Calculated properties

Q: What does r2SCAN give for a (0 1 0)-oriented surface of orthorhombic NiGe (d_slab = 3.4 Å)?
A: The near-Fermi-level density of states (DOS, window half-width ≈ 0.4 eV) is 0.632 states/eV per atom.

Q: What does r2SCAN give for a neutral boron monovacancy in hexagonal ScBC (space group P63/mmc) (periodic cell with 24 atoms)?
A: The near-Fermi-level density of states (DOS, window half-width ≈ 0.4 eV) is 0.208 states/eV per atom.

Q: What does r2SCAN give for a neutral native boron interstitial in hexagonal Nb3ZrB8 (space group P6/mmm) (periodic cell with 24 atoms)?
A: The near-Fermi-level density of states (DOS, window half-width ≈ 0.4 eV) is 0.277 states/eV per atom.

Q: What does r2SCAN give for a neutral nitrogen monovacancy (site 1 of 2) in tetragonal Hf4CN3 (space group I4/mmm) (periodic cell with 32 atoms)?
A: The near-Fermi-level density of states (DOS, window half-width ≈ 0.4 eV) is 0.276 states/eV per atom.

Task: estimate the MS2 result for rhombohedral V3Sb2 (space group R-3m).
Answer: near-Fermi-level density of states (DOS, window half-width ≈ 0.4 eV) 0.710 states/eV per atom

Task: estimate the TPSS result for vanadium substituting for hafnium in rock salt HfC (on 1 of 16 sublattice sites).
Answer: near-Fermi-level density of states (DOS, window half-width ≈ 0.4 eV) 0.184 states/eV per atom

Task: estimate the GFN1-xTB (tight binding) result for trigonal Ge3C (space group P3m1).
Answer: near-Fermi-level density of states (DOS, window half-width ≈ 0.4 eV) 0.131 states/eV per atom

Q: What does LAK give for a neutral Al interstitial in MgCu2-type SrAl2 (space group Fd-3m) (24-atom cell)?
A: The near-Fermi-level density of states (DOS, window half-width ≈ 0.4 eV) is 0.388 states/eV per atom.